DFT results

compound	symmetry	functional	cell volume per atom [Å³ per atom]
InHf3N5	P21/m	r²SCAN	13
Hf(CO3)2	P-3	r²SCAN+rVV10	12